NiAs-type SnCu [P63/mmc] (at 4 GPa) was studied in PBEsol+SOC, where its density of states within about 0.2 eV of the Fermi level equals 0.297 states/eV per atom and its mean Fermi velocity equals 11.29 10⁵ m/s.